DFT results

| Crystal | Symmetry | Case | Method | Work function Φ [eV] |
|---|---|---|---|---|
| Au2GaZr(1 1 0) surface | Fm-3m | 9.3 Å thick | PBEsol+SOC | 4.75 |
| Mo3NbTi2(0 1 0) surface | Amm2 | 4.4 Å thick | PBEsol | 4.39 |